formula, space group, system, method, remark, E_vac − EF [eV]
platinum palladium arsenide (PtPd8As2), "C2/m, monoclinic", "(110) slab, 11.5 Å film", r2SCAN, -, 4.69
intermetallic Zr6PtPd, "I4/mmm, tetragonal", "(100) slab, 7.0 Å film", PBEsol, -, 3.91
Zr4GeC2S, "P-6m2, hexagonal", "(11-20) slab, 6.7 Å film", HSE06, -, 2.99
chromium arsenide (Cr2As), "P4/nmm, tetragonal", "(100) slab, 5.2 Å film", LDA, doubtful, 4.51
V5MoMn4, P4/mmm, "(110) surface, 8.1 Å film", r2SCAN, -, 4.79
intermetallic MgHfIr2, "P4/mmm, tetragonal", "(110) slab, 9.1 Å film", SCAN+rVV10, -, 4.72
intermetallic SrCo2Ga2, -, "film, in (100) orientation,, about 10 Å thick, with Sn for the outermost Ga", r2SCAN, doubtful, 3.69
intermetallic FePd3Cu, "Cmcm, orthorhombic", "(100) slab, 5.8 Å film", PBEsol, -, 4.91
intermetallic Sc4NiCu3, "P4/mmm, tetragonal", "(110) slab, 4.5 Å film", PBEsol, -, 3.40
intermetallic TaIr3, "R-3m, rhombohedral", "(0001) slab, 17.8 Å film", LDA, -, 5.16
iridium monoboride (IrB), -, "film, in (11-20) orientation,, about 14 Å thick, with Ru for the outermost Ir", vdW-DF2, -, 5.27
intermetallic V3W2Mo3, "Immm, orthorhombic", "(010) slab, 4.4 Å film", r2SCAN, -, 4.64
intermetallic LaPdIn2, -, "film, in (001) orientation,, about 11 Å thick, with Cd for the outermost In", HSE06, -, 3.79
intermetallic SrAgCu, "P-6m2, hexagonal", "(11-20) slab, 8.9 Å film", r2SCAN, doubtful, 3.19
niobium nickel phosphide (NbNi4P2), "P42/mnm, tetragonal", "(001) slab, 7.0 Å film", PBEsol, -, 4.80
intermetallic LaAu2GaSn, "P4/nmm, tetragonal", "(100) slab, 4.5 Å film", r2SCAN, -, 3.66
intermetallic La2Pd2Sn, "P4/mbm, tetragonal", "(101) slab, 12.2 Å film", r2SCAN, -, 2.88
intermetallic TaPt2, -, "film, in (001) orientation,, about 8 Å thick ({11-20} on the underlying hexagonal axes), with Nb for the outermost Ta", PBEsol, -, 4.19
Rh3BSn, "I4/mcm, tetragonal", "(100) slab, 11.4 Å film", PBEsol, -, 4.41
intermetallic Ba2Ca3Ag2, "C2/m, monoclinic", "(001) slab, 8.8 Å film", HSE06, -, 2.77
Ti6Ni2N, C2/m, "(100) surface, 15.1 Å film", HISS, -, 4.78
Au2Sn, I4/mmm, "(101) surface, 17.0 Å film", r2SCAN, -, 4.25
intermetallic RuIrCuAl, "P4mm, tetragonal", "(110) slab, 8.1 Å film", HISS+SOC, -, 4.85
intermetallic Zr3RhGa5, "P-62m, hexagonal", "(10-10) slab, 11.4 Å film", PBEsol, -, 3.63